With PBEsol, we obtain for a (11-20) film of YHf2N3 (about 10 Å thick (on the ordered crystal's own axes), with Sc for the outermost Y) a density of states within about 0.2 eV of the Fermi level of 0.478 states/eV per atom.
Calculations on neutral Y_Ca in CaYPd5Ge2 (P4/mmm, #123) (36-atom cell, from the pure elements) with r2SCAN yield a defect formation energy of -1.18 eV.
With PBEsol, we obtain for CaMg5La4 (P4/mmm, #123) a bulk modulus of 34 GPa.
Calculations on the (100) surface of MgAg2Cu (I4/mmm) (6.0 Å film) with HSE03 (remark: doubtful: it includes the strain energy of another functional's geometry) yield a surface energy of 0.97 J/m2.
Calculations on a sheet of MnAsS4 with LDA yield a work function of 5.67 eV.
With r2SCAN, we obtain for Cd2Zn5S5Te2 (R3m, #160) a theoretical widest gap near the Fermi level of 0.565 eV and a theoretical gap between filled and empty levels of 0.565 eV.
Calculations on BaSrPdAg (F-43m, #216) with MS1 yield a theoretical band gap of 0.00 eV.
Calculations on ZrRu2SiGe (I4mm) with MS-PBEl yield a density of states within about 0.4 eV of the Fermi level of 0.400 states/eV per atom and an energy of mixing from ZrRu2Si2 and ZrRu2Ge2 in the I4/mmm structure of -2.134 meV/atom.
With r2SCAN, we obtain for ScZr4In (Cmmm, #65) a lattice constant a of 4.454 Å, a lattice constant b of 14.40 Å, a lattice constant c of 4.303 Å, a density of 6.312 g/cm³, a mean distance to the nearest neighbour of 3.097 Å and a shortest distance between two atoms of 3.097 Å.
With PBEsol, we obtain for neutral V_Zn (site 1 of 5) in Cd2HgZn5S8 (P1, #1) (32-atom cell, from the pure elements) a defect formation energy of 3.95 eV.
With r2SCAN+D3(BJ), we obtain for Br_Te (site 4 of 6) in Sc2BiSbTe6 (P1, #1) (1 in 18) a lattice constant a of 4.196 Å, a lattice constant b of 4.204 Å, a lattice constant c of 21.05 Å, a mean distance from the doped site to its 3 nearest neighbours of 2.813 Å and a change in volume per atom of -0.681 %.
Calculations on Sc5ZrAu4 (P4/mmm) with r2SCAN+D3(BJ) yield a density of states within about 0.4 eV of the Fermi level of 0.838 states/eV per atom.